{"compound": "orthorhombic bismuth tantalate", "method": "r²SCAN", "r2SCAN gap without the coupling [eV]": 3.54, "measured": "BiTaO4 (phase not stated): band gap 2.7 eV"}
{"compound": "rhombohedral MgGeTe2", "space_group": "R-3m", "method": "r²SCAN", "r2SCAN gap without the coupling [eV]": 0.44}
{"compound": "monoclinic C14H14BrNO2", "space_group": "Cc", "method": "r²SCAN", "r2SCAN gap without the coupling [eV]": 4.55}
{"compound": "orthorhombic ZnInAlO4", "space_group": "Cmcm", "method": "r²SCAN", "r2SCAN gap without the coupling [eV]": 2.22}
{"compound": "trigonal BaTaSbS6", "space_group": "P312", "method": "r²SCAN", "r2SCAN gap without the coupling [eV]": 0.51}
{"compound": "TlAlP2S7", "space_group": "C2", "method": "r²SCAN", "r2SCAN gap without the coupling [eV]": 2.54}
{"compound": "C5H4AgN2O6Re", "space_group": "P21/c", "method": "r²SCAN", "r2SCAN gap without the coupling [eV]": 1.60}
{"compound": "triclinic C34H20CaO8", "space_group": "P-1", "method": "r²SCAN", "r2SCAN gap without the coupling [eV]": 2.74}